DFT results

| crystal | symmetry | method | remark | ΔH_mix relative to Ag3Ga (Pm-3m) and Ag3Sn (Pm-3m) [meV per atom] |
|---|---|---|---|---|
| trigonal intermetallic Ag9Ga2Sn | P-3m1 | DFT (LDA) | doubtful: it includes the strain energy of another functional's geometry | 6.708 |